Simulation summary

Q: What does r²SCAN give for S_Rh at the Σ5 (310)[001] STGB of CsCl-type RhAl (substituting on the most compressed Rh site, one solute atom per 0.84 nm²) (remark: not checked against measurements; the solute relaxes over 1 Å off that site)?
A: The ΔE_seg from a substitutional site in bulk RhAl (negative = attractive) is -1.13 eV.